Calculated properties

We ran ωB97X-D3(BJ) on TiI₄ + GeH₂ → Ti(GeH₂I)I₃ (insertion, gas phase) (remark: a species has a lower, rearranged form) and found that its distance in the product between the formerly bonded Ti and I atoms is 3.95 Å, its Ti–I Mayer bond order in the product (broken bond) is 0.08, its interatomic distance R(Ti-Ge) of the newly created bond in the product is 2.52 Å, its MBO(Ti–Ge) for the new bond in the product is 0.91, its interatomic distance R(Ge-I) of the newly created bond in the product is 2.50 Å and its MBO(Ge–I) for the new bond in the product is 1.02.

When the Cl_O defect in cuprite (Cu₂O) (net spin moment: 0 μB for charge +1, 1 μB for charge 0) is calculated with r2SCAN (remark: it has rearranged away from the named sites; one charge is never the lowest (negative U); one vibration describes it poorly; one charge would lose its carrier to a band; from an extrapolated curve; such values missed their lab check), the Huang-Rhys parameter for charge state 0, from the relaxed geometry of charge state +1 is 79.

We ran G0W0@ωB97X-D3(BJ)//ωB97X-D3(BJ) on gaseous Sc(MeCp) (name: (methylcyclopentadienyl)scandium) (remark: not checked against measurements) and found that its binding energy of occupied level 19 counted down from the HOMO, degenerate levels counted once is 37.8 eV.

When an O atom (bonded to 2 Ga and 1 Zn at 1.81 to 1.91 Å) in non-crystalline Ga-Zn oxide of metal composition Ga:Zn = 2:1 (pristine structure from quench run 7) is calculated with r2SCAN (remark: such values missed their lab check; a learned potential made the glass), the ¹⁷O quadrupole coupling constant (C_Q) is 5.42 MHz and the EFG asymmetry parameter η is 0.67.

We ran r²SCAN on HSE06 geometries on the Be_C defect in 4H-SiC (4H polytype, charge +1, spin 3/2, on the quasi-cubic site of C, about C3v symmetry, nucleus: Si with 3 C at 1.87 Å and 1 Be at 2.10 Å, 2.1 Å from the atom with the most spin, mean of 3 alike) (remark: this charge is never the stable one) and found that its Voronoi atomic spin population ρ is 0.205 electrons.

We ran r²SCAN on HSE06 geometries on Ti on Hf's site next to Y on Hf's site in HfZrO4 [Pc] (polar orthorhombic phase, Hf and Zr in alternate (001) planes, charge 0, spin 1/2, about C1 symmetry, nucleus: O with 2 Hf at 2.06 to 2.13 Å and 1 Zr at 2.18 Å, 2.7 Å from the atom with the most spin) (remark: a lower, rearranged state exists; in a test radical the isotropic part was over 25% off the all-electron value) and found that its isotropic part of the ¹⁷O hyperfine tensor is -9.12 MHz and its anisotropic ¹⁷O hyperfine coupling constant b (A∥ = a + 2b) is -8.63 MHz.

We ran LAK on r²SCAN+rVV10 geometries on 2H-MoSe2 (P63/mmc) with Os on 4.17% of the Mo sites (6.7×10²⁰ cm⁻³) (bulk layered crystal, periodic array of neutral dopants, at the undoped r2SCAN+rVV10 lattice, site symmetry mm2, no spin-orbit coupling) (remark: not checked against measurements; another form is close in energy, and other methods may prefer it; other states lie between the host-like edges) and found that its calculated gap between occupied and unoccupied bands of the doped supercell at the sampled k-points is 0.494 eV.

We ran CCSD(T)//ωB97X-D3(BJ) on the gas-phase dissociation AlCl2(NHtBu) → AlCl(NHtBu) + Cl (remark: not checked against measurements) and found that its bond dissociation energy D_0 is 5.08 eV.

We ran r²SCAN on r²SCAN+rVV10 geometries on a surface Ta atom (bonded to 5 N, and to 2 C of the adsorbate; 0.6 Å below the adsorbate-free surface's top heavy atom) beside intact adsorbed thiophene on clean, distorted cubic TaN(100) surface (surface coverage 0.65 nm⁻²) (remark: the thin slab distorts; the surface is metastable, as it has a lower form) and found that its Bader charge on Ta in the ground state is 1.85 e and its Bader atomic charge q(Ta) in the core-hole final state, hole charge counted is 1.35 e.

We ran r2SCAN on an O atom (bonded to 3 In and 1 Zn; 4.00 Å from the defect) at an O vacancy with one H 2.2 Å away (charge -1; as H on metal; the missing O was bonded to 1 Ga and 2 Zn; the metals nearest to the vacant site are In at 1.6 Å, In at 1.8 Å, Ga at 2.5 Å, Zn at 2.6 Å and Zn at 3.2 Å) in amorphous In-Ga-Zn oxide (In:Ga:Zn = 2:1:3) (remark: not checked against measurements; a learned potential made the glass; the structure isn't a minimum in HSE06; metals trap two of the electrons, and in HSE06 such forms are almost never as stable as charge +1; includes a lasting rearrangement of the glass; without the cell's charged background, about 0.2 eV higher per unit of positive charge; with the core hole its sign may differ) and found that its initial-state contribution to the O 1s binding energy shift from the average over O atoms in the defect-free film is -0.16 eV and its O 1s binding energy shift in the initial-state approximation, relative to the same atom without the defect is 0.06 eV.

We ran r²SCAN with a full core hole on an O atom (of a hydroxyl; neighbours Zn at 1.96 Å (which has 5 O), Zn at 2.02 Å (4 O), Zn at 2.03 Å (4 O); H at 0.968 Å; 0.97 Å from the defect) at interstitial H (charge +1; as a hydroxyl; nearest metals Zn at 2.5 Å, Zn at 2.6 Å, Zn at 2.6 Å, Zn at 2.7 Å and Zn at 2.9 Å) in amorphous In-Zn oxide (In:Zn = 1:2) (1 eV broadening, energy scale calibrated to ZnO's measured peak) (remark: such values missed their lab check; a learned potential made the glass) and found that its O K-edge absorption threshold (taken at a cross-section of 0.25 Mb) is 533.69 eV, its intensity-weighted mean energy of the O K-edge absorption (528–548 eV) is 539.90 eV, its energy position of peak 1 of 4 in the O K-edge X-ray absorption near-edge structure is 536.1 eV, its position of the 2nd of 4 oxygen K-edge absorption peaks is 538.6 eV, its oxygen K-edge NEXAFS peak position (3rd peak out of 4) is 544.2 eV and its O K-edge XANES peak energy (peak 4 of 4) is 546.2 eV.

When the splitting of surface-bound N₂H₄ into 2 surface-bound NH₂ fragments on ruthenium(0001) with a pre-existing chlorine coverage of 5.9 atoms per nm² (A = 1.02 nm²) is calculated with harmonic transition-state theory on optB88-vdW//rev-vdW-DF2 (remark: the same calculation in rev-vdW-DF2 missed its lab check on clean surfaces' barriers; any barrier to entering the layer is left out), the log10 γ (reaction probability per gas-phase collision with the surface, no blocking by the layer, 300 °C) is 0.0.

We ran r²SCAN+rVV10//rev-vdW-DF2 on adsorbed Al(CH₃CH(CH₂)CH₃)F₂ on the Al-terminated (100) facet of NiAl (remark: the same calculation in rev-vdW-DF2 missed its lab check) and found that its E_ads (negative if bound) is -3.00 eV and its E_form using solid Al and CH₄, HF and H₂ gases as references is -2.84 eV.

We ran r²SCAN ΔSCF on HSE06 geometries on a Ga atom (bonded to 4 O at 1.80 to 2.03 Å; 2.8 Å from the defect's centre; 3.5 Å into the amorphous InGaZnO4 from the interface) at an O vacancy with 2 N in place of 2 O beside it (charge +5; spin moment 1 μB; 1.4 Å into the amorphous InGaZnO4 from the interface) in a stack of amorphous SiO2 on amorphous InGaZnO4 (remark: atoms' shifts narrowly missed their lab check; one small model of the interface; the mean of any spin-split line; includes a wider rearrangement of the stack; an unsure alignment; atoms move off their sites; the defect has rebonded away from its first site) and found that its ΔEB(Ga 2p) referenced to the average line position inside the a-InGaZnO₄ layer without the defect is 1.16 eV.

We ran r2SCAN on an O atom (bonded to 4 In; 2.66 Å from the defect) at an O vacancy holding one H (charge -1; as H on metal; the missing O was bonded to 3 In; nearest metals In at 1.7 Å, In at 1.9 Å, In at 2.2 Å, In at 3.3 Å and In at 3.7 Å) in amorphous In₂O₃ (remark: such values missed their lab check; a learned potential made the glass; the structure isn't a minimum in HSE06; it may ionize in a larger cell; metals trap two of the electrons, and in HSE06 such forms are almost never as stable as charge +1) and found that its ¹⁷O quadrupole coupling constant (C_Q) is 1.76 MHz and its EFG asymmetry parameter η is 0.66.

When the gas-phase dissociative electron attachment e⁻ + YCl3(PMe3) → YCl2(PMe3)⁻ (as loosely held pieces) + Cl is calculated with ωB97M-V//ωB97X-D3(BJ) (remark: not checked against measurements; a ground state's spin is unsure), the thermodynamic energy threshold E_thr at 0 K is 5.04 eV.

We ran LAK on r²SCAN geometries on an H atom (neighbours Zn at 1.68 Å (which has 4 O), Ga at 1.73 Å (3 O); nearest O at 2.42 and 2.50 Å) at an O vacancy holding one H (charge -1; as H on metal; the missing O was bonded to 2 Ga and 1 Zn; nearest metals Ga at 1.5 Å, Ga at 1.5 Å, Zn at 2.1 Å, Zn at 3.5 Å and Zn at 3.6 Å) in a-In–Ga–Zn–O with cation ratio In:Ga:Zn = 1:4:1 (remark: such values missed their lab check, which had only other elements; a learned potential made the glass; metals trap two of the electrons, and in HSE06 such forms are almost never as stable as charge +1) and found that its ²H quadrupolar coupling constant (C_Q) is 0.060 MHz and its EFG asymmetry parameter η is 0.41.

When the band of the rock of NH2 bonded to Si (mixed with the motion of the slab's own bonds; one mode per cell) at the reacting site before the step N-Hf(NH2)(NMe2)2* + NH3 → N-Hf(NH2)2(NMe2)* + HNMe2 (earlier: Hf(NMe2)4 binds at N-H and loses NMe2 as HNMe2, then NH3 replaces the grafted group's NMe2 with NH2, releasing HNMe2) on β-Si₃N₄(0001) with surface densities of 6.0 nm⁻² for NH₂ and 6.0 nm⁻² for NH (simulation cell of 1.5 nm²) is calculated with r²SCAN+rVV10 (remark: such values missed their lab check in r2SCAN+rVV10), the ν̃_harm is 952 cm^-1.

We ran PBEsol (partly with r²SCAN force constants) + T-matrix and Boltzmann transport on interstitial Cu in diamond cubic Si [Fd-3m] (neutral, 1 unpaired electron, 1e20 defects/cm³) (remark: the same calculation in r2SCAN missed its lab check; leaves out scattering by the defect's spin or reorientation; sensitive to a small gap between the defect's levels) and found that its reduction in lattice thermal conductivity at 300 K is 51 % and its increase in inverse thermal conductivity at 300 K is 7.8 m K/kW.

When the reaction Ir(CH2CHCH2)3* → Ir(CH2CHCH2)2(CH2CHCH)* + H* on Ir(100) is calculated with optB88-vdW//rev-vdW-DF2 (remark: this method puts whole depositions too far uphill), the reaction energy relative to isolated adsorbed species, without coadsorbate interactions is -3.63 eV.

When substitutional Ni on the In site at the P-core 90° Shockley partial in InP [No. 216] (Burgers vector 1/6⟨112⟩, line along ⟨110⟩, glide plane (111), core structure: glide set, with the double-period reconstruction, one defect per 16.7 Å of line) is calculated with HSE06 on r²SCAN geometries (remark: not checked against measurements; includes the potential of a charged line, which depends on the cell), the core-site defect level (-1/-2) above bulk Ev is 1.13 eV.

We ran RPBE-D3(0) on r²SCAN+rVV10 geometries on one S atom on isolated single-layer h-BN with a tetravacancy (N + 3 nearest neighbours) whose 6 rim atoms are O-substituted (at the point of landing) and found that its M_tot (spin) is 2 Bohr magnetons.

When a Cᵢ-V_Hf pair in HfSi [No. 62] is calculated with r2SCAN (remark: not checked against measurements), the relative formation energy of C (most stable site = 0) under extreme Hf-rich conditions, at which a native defect forms at no energy cost is 6.16 eV, the relative formation energy of C (most stable site = 0) under extreme Si-rich conditions, at which a native defect forms at no energy cost is 0.14 eV and the relative formation energy of C (most stable site = 0) at chemical potentials midway between the two limits is 2.24 eV.

When oxygen vacancy near the HfO₂/Si(001) interface (2.7 Å into the amorphous HfO2 from interface 1, the upper (001) face of Si against HfO2, total charge +2, reaction: H in the O vacancy + H on a nearby anion → the vacancy + H2) is calculated with HSE06 + transition-state theory with a kT/h prefactor (remark: one path at one site in one model; the vacancy has moved by the end; not checked against measurements), the log10(k_rev/s⁻¹) with zero-point energy correction at 125 °C is -7.5 and the log10(k_rev/s⁻¹) with zero-point energy correction at 400 °C is 1.0.